First-principles data

Ga2Al3As4Sb in R3m; MACE-MPA-0 (machine-learned potential) (remark: without LO-TO splitting); highest phonon wavenumber at q = 0 (without LO–TO splitting): 332 cm^-1
AlAs₃Ga₅P₃ in Pm, neutral V_P (site 1 of 3), 24-atom cell, chemical potentials of the pure elements; PBE; defect formation enthalpy ΔH_f: 3.33 eV
GeSi2N4 in R3m, Ce substituting for Si (6-fold site), 1 in 8; LDA; computed largest eigenvalue gap in the neighborhood of the Fermi level: 1.128 eV; computed energy gap between occupied and unoccupied states: 1.128 eV
CuInSSe in Cc; PBE; average volume per atom: 23.6 A^3/atom